DFT results

Task: estimate the r²SCAN result for HfZr3Ni4Ga2Sb2 in C2, #5.
Answer: formation energy referenced to the I-42d phases of Zr2Ni2GaSb and Hf2Ni2GaSb 0.485 meV atom⁻¹